{"formula": "underdense amorphous InGaZnO4 of density 5.53 g/cm³", "case": "O atom (bonded to 2 Ga and 1 Zn; 2.92 Å from the defect) at interstitial H (charge -1; as a hydroxyl; nearest metals Zn at 2.6 Å, In at 2.8 Å, Ga at 2.9 Å, Ga at 2.9 Å and In at 3.1 Å)", "xc": "HSE06 on r2SCAN geometries", "remark": "such values missed their lab check; a learned potential made the glass; it may ionize in a larger cell; metals trap two of the electrons, and in HSE06 such forms are almost never as stable as charge +1", "C_Q(¹⁷O) [MHz]": -5.42}
{"formula": "β-Si3N4(0001) surface terminated with 6.0 OH nm⁻² and 6.0 NH nm⁻²", "case": "H2O adsorbed on a full inhibitor layer of (dimethylamino)trimethylsilane (bound by SiMe3(NMe2) + H* → SiC3H9* + C2H7N; 2.0 per nm²), in-plane cell area 1.50 nm², pressure of the gas 10 Pa", "xc": "transition-state theory on rev-vdW-DF2//r2SCAN+rVV10", "remark": "r2SCAN+rVV10 missed its lab check on layers' densities and losses; the slab has a lower form", "log10(equilibrium coverage) of the molecularly adsorbed species at 250 °C, as a fraction of sites and with reactions neglected": -9.1}
{"formula": "gas-phase dissociative ionization e⁻ + EtCOOH → CH3CH2CO2⁺ (rearranged) + H + 2 e⁻", "case": "parent molecule: propionic acid", "xc": "r2SCAN-D4//ωB97X-D3(BJ)", "thermochemical reaction threshold ΔE(0 K) [eV]": 11.70}
{"formula": "Si(100)-2×1 surface saturated with H–Si–Si–OH dimers, all oriented the same way within a row", "case": "Hf atom (bonded to 4 Cl, and to 2 O of the surface) of intact adsorbed HfCl4, adsorbate coverage of 0.85 per nm²", "xc": "HSE06 ΔSCF on r2SCAN+rVV10 geometries", "remark": "its lab check passed, but had no case like this; its calibration, in a metal, may not carry over; less sure, as electrons probably drifted into a level that the hole pulls down; less sure for a transition metal in a compound", "Hf 4f7/2 core-electron binding energy (CEBE) from the adsorbate-free substrate's vacuum level on a scale anchored to one measured line [eV]": 21.76}
{"formula": "wurtzite GaN alloyed with Nd at 25% of the cation sites", "case": "fully relaxed, single Ga36Nd12N48 SQS, single domain", "xc": "r2SCAN+rVV10", "clamped-ion piezoelectric stress constant e33 [C m⁻²]": -0.93, "ionic contribution to the piezoelectric coefficient e33 [C m⁻²]": 2.08, "unrelaxed-ion elastic constant C33 [GPa]": 351}
{"formula": "amorphous In-Ga-Zn oxide (In:Ga:Zn = 2:2:1)", "case": "Ga atom (neighbours O at 1.90, 1.91, 1.95 and 1.97 Å; H at 1.67 Å; nearest metal Zn at 2.88 Å; 1.67 Å from the defect) at interstitial H (charge -1; as H on metal; nearest metals Ga at 1.7 Å, Zn at 1.7 Å, In at 3.0 Å, Ga at 3.0 Å and In at 3.2 Å)", "xc": "LAK on r2SCAN geometries", "remark": "such values missed their lab check; a learned potential made the glass; usually not the lowest form at this charge; includes a lasting rearrangement of the glass; the sign means little, as η is near 1", "C_Q(⁷¹Ga) [MHz]": -14.0, "quadrupole asymmetry parameter η": 0.98}
{"formula": "CO-precovered Ru(0001) (9.8 CO per nm²) with adsorbed HCOO", "case": "1.02 nm² surface supercell", "xc": "rev-vdW-DF2", "remark": "this method missed its lab check on clean surfaces", "formation energy referenced to gas-phase H2O, CH4 and H2 [eV]": 0.85, "change in adsorption energy relative to the clean surface (positive = weaker binding) [eV]": 0.18}
{"formula": "rutile TiO2", "sg": "P42/mnm", "case": "Cr on Ti's site, in the growth that favours it most, with chemical potentials relative to the elements of -4.49 eV for Cr and -7.76 eV for Ti", "xc": "r2SCAN with HSE06 band edges", "remark": "not checked against measurements", "defect formation energy ΔHD,q (q = +2, EF = EV) [eV]": -1.45, "defect formation energy ΔHD,q (q = +1, EF = EV) [eV]": -0.60, "defect formation energy ΔHD,q (q = 0, EF = EV) [eV]": 0.51, "defect formation energy ΔHD,q (q = -1, EF = EV) [eV]": 1.88, "formation energy with the Fermi level at midgap [eV]": 0.19}
{"formula": "W_6/O-TiN(111) (full O layer on the next N sites)", "case": "before reaction with the surface", "xc": "r2SCAN+rVV10", "remark": "this method missed its lab check; an idealized termination", "energy of the heaped or upright form less the flat-lying form [eV]": -0.80}
{"formula": "AlN(10-10) with coadsorbed NH2 and H, one on each first-layer Al and N atom, respectively", "case": "Mo atom (in ClMoO2; bonded to 2 O and Cl, and to 2 N of the surface) of the adsorbed product of the step N-H* + MoO2Cl2 → N-MoO2Cl* + HCl, adsorbate coverage of 1.08 per nm²", "xc": "r2SCAN+rVV10", "remark": "the product may have lower forms", "smallest bond length d(Mo–O) [Å]": 1.69, "maximum bond distance r_max(Mo–O) [Å]": 1.73, "molybdenum–chlorine bond length [Å]": 2.38, "distance from Mo to the nearest surface N atom [Å]": 1.93, "longest Mo–N bond length to the surface [Å]": 2.30, "height relative to the topmost heavy atom of the surface before adsorption [Å]": 1.2}
{"formula": "monoclinic ZrO2", "sg": "P21/c", "case": "Ge on Zr's site next to interstitial F, in its lowest form at each charge", "xc": "DD-r2SCAN", "remark": "not checked against measurements", "min eig(Pij), elastic dipole tensor, q = -1, EF − E_VBM = 0 (positive for expansion) [eV]": -11.0, "intermediate principal component of the defect elastic dipole in charge state -1, Fermi energy at the valence-band maximum, positive for a defect that expands the host [eV]": -4.4, "P1 in the -1 charge state for EF = Ev (elastic dipole principal values ordered P1 ≥ P2 ≥ P3, positive for dilatation of the crystal) [eV]": 7.6}
{"formula": "elementary step Ti(CH3)F3* + H* ⟶ TiF3* + CH4* on Al-terminated γ-phase TiAl(110)", "xc": "rev-vdW-DF2", "remark": "this method missed its lab check; a much lower path may exist", "activation barrier from reactants adsorbed at infinite separation [eV]": 1.38}
{"formula": "vapor-phase SiF(OH)2 splitting into neutral SiF(OH) and OH fragments", "xc": "r2SCAN-D4//ωB97X-D3(BJ)", "remark": "not checked against measurements", "ΔE_diss(0 K) [eV]": 3.61}
{"formula": "reaction CH2C(O)CHC(CH)O* + O* → CH2C(O)CHC(C)O* + OH* on the Mo(321) surface", "xc": "r2SCAN+rVV10//rev-vdW-DF2", "remark": "the same calculation in rev-vdW-DF2 missed its lab check", "activation barrier from reactants adsorbed at infinite separation [eV]": 1.27}
{"formula": "bare RuAl(110) surface", "case": "O atom (in CHO2; bonded to H and C) of reacted HCOOH (split into CHO2 (on Al and Ru) and H (on Ru)), adsorbate coverage of 1.00 per nm²", "xc": "RPBE ΔSCF on r2SCAN+rVV10 geometries", "remark": "its lab check passed, but had no case like this; other products may be lower", "O 1s core-level binding energy (CLBE, Fermi-level reference, aligned to one measured peak) [eV]": 532.77}
{"formula": "CH3CH(CH3)NCH(O)CHNCH(CH3)CH3 adsorbed on Ni(111)", "xc": "rev-vdW-DF2", "shortest N–Ni bond length between adsorbate and surface [Å]": 1.96, "shortest O–Ni bond length between adsorbate and surface [Å]": 1.90, "longest intra-adsorbate C-C bond length [Å]": 1.53, "d_max(C-N) within the adsorbate [Å]": 1.50, "adsorbate C–O bond length [Å]": 1.41}
{"formula": "OH⁻ attack on Si(OH)3-H in water leading to Si–H cleavage", "case": "extra explicit waters: 3, etchant: 1 M, mechanism: associative", "xc": "ωB97M-V/C-PCM//B3LYP-D4", "remark": "this method missed its lab check", "Gibbs free energy of activation ΔG‡ at 25 °C for the greatest climb from the reactants or any previously reached minimum [kJ/mol]": 46.4, "log10 of the per-bond transition state theory rate in s⁻¹ at 25 °C in 1 M etchant": 4.7}
{"formula": "bare Rh(111)", "case": "N atom (bonded to N, and to 2 Rh of the surface) of intact adsorbed N2O, coverage 1.01 per nm²", "xc": "r2SCAN ΔSCF on r2SCAN+rVV10 geometries", "remark": "at best metastable, as a reacted form is lower", "N 1s core-level binding energy (CLBE, Fermi-level reference, aligned to one measured peak) [eV]": 397.40}
{"formula": "gas-phase dissociative electron attachment e⁻ + SiCl2(SMe) → SiCl2⁻ + SMe", "xc": "ωB97M-V//ωB97X-D3(BJ)", "remark": "not checked against measurements", "thermochemical reaction threshold ΔE(0 K) [eV]": 0.69}
{"formula": "the reaction CH3C(CH)O* → CH3CO* + CH* on Ir(111)", "xc": "rev-vdW-DF2", "d(C–C) at the saddle point for the bond being cleaved [Å]": 1.77, "ν‡ (magnitude of the imaginary frequency, fixed slab) [cm-1]": 497, "q_Bader(ads) at the TS [e]": -0.54, "change in forward activation energy on including zero-point energy [eV]": -0.09}
{"formula": "CH3NH2* ⟶ CH3* + NH2* dissociation on the mixed Ru/Si-terminated (110) facet of RuSi (CsCl type)", "xc": "harmonic transition-state theory on RPBE//rev-vdW-DF2", "log10 of the forward rate constant in s⁻¹ at 200 °C": -11.9, "log10 of the forward rate constant in s⁻¹ at 300 °C": -7.5, "log10 of the forward rate constant in s⁻¹ at 400 °C": -4.5, "log10 of the backward rate constant in site⁻¹ s⁻¹ at 300 °C and unit coverages": -4.0, "log10 of the fraction of gas-phase collisions with the surface that lead to reaction at 300 °C": -20.6}
{"formula": "NiSi(010) (clean surface, Pnma indexing, b = shortest axis)", "case": "surface Si atom (bonded to 2 Ni and 2 Si, and to O of the adsorbate; 0.4 Å above the adsorbate-free surface's top heavy atom) beside intact adsorbed NO, adsorbate coverage of 0.89 per nm²", "xc": "r2SCAN ΔSCF on r2SCAN+rVV10 geometries", "remark": "its lab check passed, but had no case like this; the thin slab distorts; the surface is metastable, as it has a lower form; at best metastable, as a reacted form is lower", "Si 2p3/2 core-level binding energy (CLBE, Fermi-level reference, aligned to one measured peak) [eV]": 99.83, "ΔBE(Si 2p3/2) vs. the substrate peak [eV]": 0.26, "initial-state term of ΔEB(Si 2p3/2) relative to the substrate line [eV]": 0.22, "Si 2p3/2 XPS shift due to final-state effects, measured from the substrate's own peak [eV]": 0.04}
{"formula": "amorphous SiO2 with a methylated surface, used as a model of SiOCH, having 2.8 Si-CH3 and 1.4 OH per square nanometer", "case": "trimethylamine adsorbed, 1.45 nm² surface unit cell", "xc": "transition-state theory on r2SCAN+rVV10", "remark": "not checked against measurements; one patch of a glass that a learned potential made; the slab may have a lower form", "Arrhenius activation energy for molecular desorption (250 °C) [eV]": 0.70, "log₁₀ of the Arrhenius prefactor for desorption of the intact molecule, in s⁻¹, at 250 °C": 16.2, "log10 of the molecular desorption rate constant in s⁻¹ at 150 °C": 7.9, "log10 of the molecular desorption rate constant in s⁻¹ at 250 °C": 9.5, "log10 of the molecular desorption rate constant in s⁻¹ at 350 °C": 10.5, "log10 of the molecular desorption rate constant in s⁻¹ at 450 °C": 11.3}
{"formula": "Ge", "case": "H–C complex (H_i–C_Ge), total magnetization (μB): 1 for q = 0, 0 for q = -1, metastable minimum for q = -1", "xc": "DD-r2SCAN", "remark": "such values missed their lab check", "vertical defect-to-conduction-band transition energy, initial charge -1 [eV]": 0.41, "vertical PL energy, valence band hole captured by the defect at q = -1 [eV]": 0.29}
{"formula": "free pair of neutral iron and selenium atoms", "case": "pair energy minus the sum of the isolated-atom energies, lowest state found", "xc": "scalar-relativistic Hartree-Fock", "remark": "not checked against measurements", "interaction energy at a separation of 0.6 Å [eV]": 798.1, "interaction energy at a separation of 0.7 Å [eV]": 475.6, "interaction energy at a separation of 0.8 Å [eV]": 287.9, "interaction energy at a separation of 0.9 Å [eV]": 176.3, "interaction energy at a separation of 1 Å [eV]": 109.6, "interaction energy at a separation of 1.1 Å [eV]": 69.39}
{"formula": "Al(CH3)BrCl* dissociation into AlBrCl* and CH3* on the Al/Sc-terminated Al3Sc(111) surface", "xc": "harmonic transition-state theory on r2SCAN+rVV10//rev-vdW-DF2", "remark": "the same calculation in rev-vdW-DF2 missed its lab check on barriers", "log10 of the forward rate constant in s⁻¹ at 200 °C": 3.4, "log10 of the forward rate constant in s⁻¹ at 300 °C": 5.0, "log10 of the forward rate constant in s⁻¹ at 400 °C": 6.0, "log10 of the backward rate constant in site⁻¹ s⁻¹ at 300 °C and unit coverages": 7.8, "log10 of the fraction of gas-phase collisions with the surface that lead to reaction at 300 °C": 0.0}
{"formula": "the reaction AlH(CH3)2* + IrF6* → AlH(CH3)2F* + IrF5* on Al/Ir-terminated IrAl(110)", "xc": "harmonic transition-state theory on rev-vdW-DF2", "remark": "this method missed its lab check on barriers; a bond is so stretched that an adsorbate may be little more than its pieces; the surface itself rearranges; the barrier may be far too high, as the path may not begin at the reactant's lowest pose; the saddle is mainly another motion than the bond's breaking; further bonds break past the saddle", "log₁₀(k1/s⁻¹), forward step, per site with θ = 1 for each adsorbed reactant, T = 200 °C": 5.1, "log₁₀(k1/s⁻¹), forward step, per site with θ = 1 for each adsorbed reactant, T = 300 °C": 6.3, "log₁₀(k1/s⁻¹), forward step, per site with θ = 1 for each adsorbed reactant, T = 400 °C": 7.2}
{"formula": "SiH(NMe2)3 adsorbed on bare θ-TaN(0001), ending in Ta", "case": "coverage 1.12 per nm², intact", "xc": "r2SCAN+rVV10", "remark": "the surface is metastable, as it has a lower form; at best metastable, as a reacted form is lower in r2SCAN+rVV10", "shortest bond from adsorbate N to surface Ta [Å]": 2.29, "largest change in Si-N bond length on adsorption [Å]": 0.166, "largest change in Si-H bond length on adsorption [Å]": 0.055, "largest change in C-N bond length on adsorption [Å]": 0.034}
{"formula": "H-covered silicon (001) surface with 2×1 periodicity, apart from the reaction site, containing one Ga atom in the nearest like top-layer site not bonded to the reaction site", "case": "reaction Cl* + H* → HCl(g) (recombinative desorption) at neighbouring atoms of two dimers in one row (Si-Cl and Si-H), no H on Ga, 2.36 nm² surface cell", "xc": "r2SCAN+rVV10", "zero-point vibrational contribution to the energy of reaction to the separated products [eV]": -0.08}
{"formula": "monoclinic HfO2", "case": "N–Mg complex (NO–MgHf), charge +2, at a 3-fold site of O, C1 symmetry, local vibrational mode: the 2nd highest of 2, an asymmetric O-N-O stretch", "xc": "HSE06 at r2SCAN's lattice", "remark": "its lab check passed, but had no case like this", "harmonic vibrational frequency [cm-1]": 1020}
{"formula": "attack of HF(aq) that breaks the Si–N bond of SiH(OH)2-NHSiH3 (a cluster representing silicon nitride)", "case": "extra explicit waters: 3, etchant: 1 M, mechanism: associative", "xc": "ωB97M-V/SMD//B3LYP-D4", "remark": "this method missed its lab check", "Gibbs free energy of association of the separated reactants into the reactant complex at 25 °C [kJ/mol]": 23.2, "first transition-state free energy referenced to the reactants at infinite separation (silicon–fluorine bond formation, 25 °C) [kJ/mol]": 47.4, "Gibbs energy of the addition intermediate at 25 °C measured from the isolated reactants [kJ/mol]": -17.1, "free energy of the second transition state (Si–N bond breaking) relative to the isolated reactants at 25 °C [kJ/mol]": -13.2, "G(product complex) − G(separated reactants) at 25 °C [kJ/mol]": -37.5}
{"formula": "rock-salt YS", "case": "(110) surface orientation, [1-10] transport direction, no grain boundaries, purely diffuse surface scattering", "xc": "r2SCAN + a Boltzmann size-effect model", "remark": "not checked against measurements; its bulk resistivity comes from a calculation that missed its lab check", "thin-film resistivity at 295 K and 5 nm thickness [micro-ohm cm]": 36.4, "thin-film resistivity at 295 K and 10 nm thickness [micro-ohm cm]": 29.5, "thin-film resistivity at 295 K and 20 nm thickness [micro-ohm cm]": 26.3}